Rh3IrCr4 (I4/mmm, no. 139) | HSE (remark: doubtful: the cell and its end members may not have kept one structure) | mixing enthalpy with respect to P4/mmm CrRh and P4/mmm CrIr -6.894 meV/atom
Cr4Ir3Rh (I4/mmm) | LAK (remark: doubtful: it includes the strain energy of another functional's geometry) | mixing enthalpy with respect to P4/mmm CrRh and P4/mmm CrIr -7.560 meV/atom